Formula & Symmetry & Theory & Gravimetric heat capacity at constant volume (298 K) [J/(g K)] \\
\hline
Rb2WS4 & Pnma & r²SCAN+rVV10 & 0.330 \\
Tl3Ga9O2S13 & P-6 & DFT (r2SCAN) & 0.352 \\
tetragonal Ag2CdSiTe4 & I-42m & r²SCAN+rVV10 & 0.220 \\
monoclinic KCr5S8 & C2/m & DFT (r2SCAN) & 0.556 \\
hexagonal beryllium monosulfide & P6_3mc & DFT (r2SCAN) & 0.876 \\
monoclinic vanadyl molybdate & Cm & r²SCAN+U & 0.557 \\
orthorhombic Sr2LaNbN4 & Pmn2_1 & DFT (r2SCAN) & 0.351 \\
monoclinic Ag2SiTe3 & Cc & r²SCAN+rVV10 & 0.227 \\
orthorhombic Cu2HgSiS4 & Pmn2_1 & DFT (r2SCAN) & 0.366 \\
hydroxylborite (Mg3(BO3)(OH)3) & - & DFT (r2SCAN) & 1.08 \\
ZnSiN2 & I-42d & DFT (r2SCAN) & 0.514 \\
monoclinic InCrCl6 & C2 & r²SCAN+U+rVV10 & 0.483 \\
triclinic BaCu2SiSeS3 & P1 & DFT (r2SCAN) & 0.385 \\
tetragonal ordered Sr0.5Ca0.5ZnF4 & I-4 & DFT (r2SCAN) & 0.636 \\
rhombohedral FrRb2Au3Sb2 & R-3m & r²SCAN+rVV10 & 0.160 \\
LiBa2AlS4 & P21/m & r²SCAN+rVV10 & 0.410 \\
orthorhombic CuRuF7 & Imma & DFT (r2SCAN) & 0.614 \\
CoMn2SiO4 & Cm & r²SCAN+U & 0.584 \\
monoclinic BaSr5Te6 & C2/m & r²SCAN+rVV10 & 0.219 \\
hexagonal KZnAs & P6_3/mmc & r²SCAN+rVV10 & 0.399 \\
trigonal NiZrTeO6 & P-31c & r²SCAN+U & 0.446 \\
tetragonal ZnMnGa4S8 & P-4 & DFT (r2SCAN) & 0.474 \\
Mg3CdTe4 & P-43m & r²SCAN+rVV10 & 0.272 \\
cubic Zn2Ge3O8 & P4_332 & DFT (r2SCAN) & 0.487 \\
rhombohedral SrAl2As2O7 & R32 & DFT (r2SCAN) & 0.534 \\
monoclinic barium metaniobate & C2/m & DFT (r2SCAN) & 0.412 \\
hexagonal Y4MnOSe6 & P6_3mc & DFT (r2SCAN) & 0.314 \\
rhombohedral CsHoS2 & R-3m & r²SCAN+rVV10 & 0.260 \\
monoclinic KBiP2Se6 & P2_1 & r²SCAN+rVV10 & 0.293 \\
Bi2Si3O9 & P63/m & DFT (r2SCAN) & 0.365 \\
CdInPSe & R3m & r²SCAN+rVV10 & 0.276 \\
rhombohedral LTP & - & DFT (r2SCAN) & 0.754 \\